DFT results

- Bi2FeGaO6 (space group R3): r2SCAN+U magnetic moment 0.00 μB per atom
- BeSnP$_2$ (space group P3m1, no. 156): r2SCAN magnetic moment 0.00 μB per atom
- RbRh$_5$S$_8$ (space group C2/m, no. 12): r2SCAN magnetic moment 0.00 μB per atom
- TaCrB$_2$ (space group Amm2, no. 38): PBEsol magnetic moment 0.00 μB per atom
- TiCuGa (space group F-43m, no. 216): r2SCAN magnetic moment 0.00 μB per atom
- Ga$_2$(CN$_2$)$_3$ (space group R-3c, no. 167): HSE06 magnetic moment 0.00 μB per atom
- MgZnGeO$_4$ (space group Imma, no. 74): HSE06 magnetic moment 0.00 μB per atom
- LiCo$_4$GaO$_8$ (space group F-43m, no. 216): r2SCAN+U magnetic moment 0.00 μB per atom
- Ge$_2$OF$_5$ (space group C2, no. 5): r2SCAN+rVV10 magnetic moment 0.00 μB per atom
- BiMgBeO$_2$(AsO$_4$) (space group P2$_1$/c, no. 14): HSE06 magnetic moment 0.00 μB per atom
- Y$_6$ScS$_8$ (space group Fm-3m, no. 225): r2SCAN magnetic moment 0.00 μB per atom
- In$_4$O$_6$F (space group P-43m, no. 215): r2SCAN+rVV10 magnetic moment 0.09 μB per atom